First-principles data

formula; symmetry; case; functional; workfunction [eV]
FeMgY2C; P4/mmm, tetragonal; (1 1 0) surface plane, 2 Y termination above MgFeC; r²SCAN; 3.16
L12 trinickel silicide; -; (1 1 0) surface plane, half a plane of NiSi termination above 2 Ni; r²SCAN; 4.78
Ti3SiN; Cmcm, orthorhombic; (0 1 0) surface plane, half a plane of Si termination above half a plane of Si and 2 Ti; r²SCAN; 4.82
Sn2Au; Pbca, orthorhombic; (1 0 0) surface plane, Au termination above Sn; r²SCAN; 4.36
Al4Ba; I4/mmm, tetragonal; (0 0 1) surface plane, Ba termination above Al; r²SCAN; 1.94
CdCu2GeTeSe3; Cm, monoclinic; (1 1 0) surface plane, half a plane of Te termination above Cu; r2SCAN+rVV10; 5.41
Ga4NiTm; Cmcm, orthorhombic; (0 1 0) surface plane, Ga termination above Tm; r²SCAN; 4.43
BaSr3Cu4; P3m1; (0001) surface, ending in Sr over 2 Cu and Ba; r2SCAN+rVV10; 2.81
Co6FeMn; Amm2, orthorhombic; (1 0 0) surface plane, MnCo3 termination above FeCo3; r²SCAN; 4.74
GaCoFe; I4mm, tetragonal; (0 0 1) surface plane, half a plane of Ga termination above Fe; r²SCAN; 4.41
Ba2Cu3P4; Ibam; (110) surface, ending in P over 2 Cu; r²SCAN; 3.80
Rh5CrMg2B2; P4/mbm, tetragonal; (0 0 1) surface plane, 5 Rh termination above Mg2CrB2; r²SCAN; 4.16
Ba2MnIr3O12; R-3m; (10-11) surface, ending in O over 2 O; r²SCAN; 5.50
Y4Rh9Ge5; R-3m; (10-14) surface, ending in half a plane of Y over Ge; r²SCAN; 4.40
Fe7Si; I4/mmm, tetragonal; (0 0 1) surface plane, FeSi termination above 2 Fe; r²SCAN; 3.82
Fe2VSn; Fm-3m; (111) surface, ending in Sn over Fe; r²SCAN; 4.77